Calculated properties

Formula; Case; Theory; Remark; Ir 4f7/2 XPS peak position on a Fermi-referenced binding-energy scale calibrated with one measured line [eV]; Binding energy offset of the iridium 4f7/2 photoemission peak from the substrate's own peak [eV]
bare Ir(111) surface; "surface Ir atom (bonded to 9 Ir, and to F of the adsorbate; level with the adsorbate-free surface's top heavy atom; one of 3 alike) beside reacted SF6 (split into F3S (on Ir) and 3 × F (on Ir)), θ = 0.98 nm⁻²"; RPBE ΔSCF on r2SCAN+rVV10 geometries; "its lab check passed, but had no case like this; other products may be lower"; 60.88; 0.07